O vacancy near the interface of SiO2 on the polar faces of Al0.25Ga0.75N, 1.1 Å into the amorphous SiO2 from interface 2, the N face, (000-1), of Al0.25Ga0.75N against SiO2, total charge 0, reaction: Si-Si + H2O → Si-OH + H-Si
functional: HISS
remark: one path at one site in one model; the bonds that change differ from those named; an end point may not be fully relaxed; the path dips below its end; the reactants have a lower arrangement; not checked against measurements
energy change of the reaction (products minus reactants): 0.14 eV

undercoordinated As with two Ga neighbours and one As neighbour near the Al2O3/GaAs(001) interface with an As-terminated GaAs, 1.2 Å into the GaAs from interface 1, the upper As-terminated (001) face of GaAs against Al2O3, total charge -1, reaction: As-H + H in a bond of the channel → bare As + H2
functional: HSE06
remark: one path at one site in one model; the bonds that change differ from those named; not checked against measurements
energy change of the reaction (products minus reactants): 0.09 eV

a Si dangling bond (backed by two Si and one Ge) near the interface of HfO2/SiO2 on Si0.75Ge0.25(001) strained to Si, 0.4 Å into the Si0.75Ge0.25 from interface 1, the upper (001) face of Si0.75Ge0.25 against SiO2, total charge 0, reaction: Si-H + H2O → Si-OH + H2
functional: r2SCAN
remark: one path at one site in one model; the products have a lower arrangement; not checked against measurements
energy change of the reaction (products minus reactants): 1.48 eV

Ga2In≡As• dangling-bond center near the Al2O3/In0.5Ga0.5As(110) interface, 1.0 Å into the In0.5Ga0.5As from interface 1, the upper (110) face of In0.5Ga0.5As against Al2O3, total charge 0, reaction: As• + H2O → As-OH + H
functional: r2SCAN
remark: one path at one site in one model; the released atom ends up bonded, not free; an end point may not be fully relaxed; the path dips below its start; not checked against measurements
energy change of the reaction (products minus reactants): 1.12 eV

regular Si-O bond near the Hf0.5Zr0.5O2(100) (orthorhombic)/SiO2 (amorphous) interface, 0.6 Å into the amorphous SiO2 from interface 1, total charge 0, reaction: among the atoms of Si-O + NH3, a step that breaks Hf-O, Hf-O and N-H and forms Hf-O and O-H
functional: HISS
remark: one path at one site in one model; not checked against measurements
energy change of the reaction (products minus reactants): 2.52 eV